Computed values

At the r2SCAN+D3(BJ)-ATM level, a (010)-oriented surface of Pt1 Ta5 (Cmmm, No. 65) (film thickness 6.7 Å) shows a surface energy σ of 3.4 J/m^2.

At the HSE06 hybrid DFT level, the (010) surface of Li2NiO3 (C2/m) (8.4 Å film) (remark: doubtful: differences from other cells or methods may come from unequal k-meshes, smearings or other settings) shows a theoretical energy band gap of 1.3 eV.

At the HSE06 hybrid DFT level, Bi<sub>Sb</sub> (4-fold site) in Ge1 La2 Ni4 Sb3 (P-4m2, No. 115) (site fraction 1/12) (remark: doubtful: it includes the strain energy of another functional's geometry) shows an energy of substitution of 0.9 eV.

According to DFT (PBEsol), Co substituting for Cr in Ta3Mo4Cr (P4/mmm) (1 in 4) has a density of electronic states g(E) within roughly 0.4 eV on either side of the Fermi level of 0.639 states/eV per atom, an electron spin polarization in an energy window around E<sub>F</sub> of 0.68 %, a M<sub>tot</sub> per cell of 1.515 μB and a largest single-site spin moment (m<sub>max</sub>) of 1.222 μB.